Computed values

- loss of one H atom from adsorbed CH2CCHC(CH2)O to the Mo(110) surface, leaving CH2C(O)CHCCH* and H*: harmonic transition-state theory on RPBE//rev-vdW-DF2 log10(k1/s⁻¹), forward step, T = 200 °C 9.3, log10(k1/s⁻¹), forward step, T = 300 °C 10.0, log10(k1/s⁻¹), forward step, T = 400 °C 10.5, log10 kb (s⁻¹ per site, unit coverages) at 300 °C 2.8
- non-crystalline InGaZnO4, O atom (bonded to 2 In and 1 Zn; 3.03 Å from the defect) at an O vacancy holding one H (charge +1; as H on metal; the missing O was bonded to 1 In, 1 Ga and 1 Zn; nearest metals In at 1.9 Å, Ga at 2.3 Å, Zn at 2.4 Å, In at 2.8 Å and In at 3.4 Å): HSE06 on r²SCAN geometries (remark: such values missed their lab check; a learned potential made the glass) NQCC C_Q for ¹⁷O 5.42 MHz
- gas-phase dissociation SiF2(NMe2) → SiF2 + NMe2: CCSD(T)//ωB97X-D3(BJ) (remark: not checked against measurements) bond dissociation energy at 0 K 2.06 eV
- amorphous In-Ga-Zn-O (In:Ga:Zn = 3:1:2), In atom (bonded to 6 O; 3.44 Å from the defect) at an O vacancy holding one H (charge +1; as H on metal; the missing O was bonded to 3 In and 1 Zn; nearest metals Zn at 1.7 Å, In at 2.2 Å, In at 2.5 Å, In at 2.6 Å and In at 3.4 Å): r2SCAN (remark: such values missed their lab check, which had only other elements; a learned potential made the glass; includes a lasting rearrangement of the glass) ¹¹⁵In quadrupole coupling C_Q (eQV_zz/h) 146 MHz, asymmetry parameter η of the electric field gradient tensor 0.62
- 3C-SiC (F-43m), Ir on Si's site, in its lowest form at each charge: r2SCAN (remark: not checked against measurements) transition level ε(0/+) measured from the VBM 1.53 eV, pressure coefficient of ε(+1/0) − EV 3 meV/GPa, pressure coefficient of the (+1/0) transition level relative to the conduction band, as depth below the CBM -6 meV/GPa
- gas-phase dissociative electron attachment e⁻ + ZnCl2(SMe2) → ZnCl(SMe2)⁻ (as loosely held pieces) + Cl: B2GP-PLYP-D3(BJ)//ωB97X-D3(BJ) (remark: not checked against measurements) reaction threshold energy from thermochemistry at 0 K 2.69 eV
- one Ru atom on a free-standing 1H-MoS2 monolayer with a top-bottom S vacancy pair at the closest possible separation: rev-vdW-DF2 on r²SCAN+rVV10 geometries (remark: the same calculation in r2SCAN+rVV10 missed its lab check) adsorption energy at the most stable site, relative to the isolated atom (positive = bound) 4.88 eV, energy at the top of the pass-through barrier, relative to the atom far from the sheet -2.44 eV, energy at the global minimum site vs. adatom on the pristine sheet -1.69 eV, transition-state energy of through-layer migration, adatom on the pristine layer as reference 0.75 eV
- the reaction CH3N(CH2)NH2* → CH3N(CH)NH2* + H* on Ni(111): RPBE//rev-vdW-DF2 (remark: not checked against measurements) surface reaction energy ΔE, each adsorbate in its own cell -0.24 eV
- the reaction TiCpCl* → TiCl* + (Cp)* on N/Ti-terminated TiN(100): harmonic transition-state theory on r²SCAN+rVV10//rev-vdW-DF2 (remark: the same calculation in rev-vdW-DF2 missed its lab check on barriers) log10(k1/s⁻¹), forward step, T = 200 °C -9.4, log10(k1/s⁻¹), forward step, T = 300 °C -5.3, log10(k1/s⁻¹), forward step, T = 400 °C -2.4, log10 kb (s⁻¹ per site, unit coverages) at 300 °C 9.5
- the gas-phase reaction [Sc(OH)3]2 → 2 Sc(OH)3: ωB97M(2)//PBE0-D3(BJ) (remark: not checked against measurements) dissociation enthalpy at 298 K 273.7 kJ mol⁻¹
- gas-phase dissociative ionization e⁻ + SeCl(OEt) → SeCl⁺ + OEt + 2 e⁻: ωB97M-V//ωB97X-D3(BJ) (remark: not checked against measurements; a structure keeps a stray imaginary mode) reaction threshold energy from thermochemistry at 0 K 11.59 eV
- Al adatom on Al-terminated fluorite PtAl2(111), ideal bulk truncation, energetically most favorable termination: r2SCAN (remark: this method missed its lab check on pure metals' adatoms) energy barrier to migration 0.95 eV, effective diffusion barrier, formation energy plus migration barrier, stoichiometric crystal at 300 °C 1.27 eV
- gas-phase dissociation Ru(CO)4(CNMe) → Ru(CO)3(CNMe) + CO, CNMe: methyl isocyanide: B2GP-PLYP-D3(BJ)//ωB97X-D3(BJ) (remark: not checked against measurements) bond dissociation energy at 0 K 1.42 eV
- zirconium mononitride (Fm-3m), substitutional Pt impurity at the N site (Pt_N): r2SCAN QTAIM atomic charge q(Pt) -1.81 e, magnetic moment on the Pt atom 0.0 Bohr magnetons, defect relaxation volume 17.3 Å³, shortest Pt-Zr interatomic distance 2.51 Å
- titanium-doped HfO2 in the polar Pca2_1 phase, Ti on 6.25% of cation sites, biaxially strained (+2%) (111) film, single Hf30Ti2O64 SQS, coherent polarization reversal, O-crossing path through Pbcm (cation planes traversed): LDA (remark: not checked against measurements) transition-state energy for polarization switching, relative to the initial polar state 171.1 meV per formula unit, energy offset of the reversed-polarization state from the starting state, without dopant migration 3.1 meV per formula unit, Ps along c (ΔP/2) 71.4 μC/cm2
- monoclinic HfO2 (P21/c), Al on Hf's site next to interstitial H, charge 0, C1 symmetry, atom: the defect's Al, with 6 O and 1 H as neighbours: r2SCAN highest local vibrational mode (LVM) frequency with only this atom allowed to move 426 cm^-1, middle principal Einstein frequency of the atom with the rest of the lattice held fixed 361 cm^-1, single-atom vibrational frequency in the softest direction with all other atoms frozen 347 cm^-1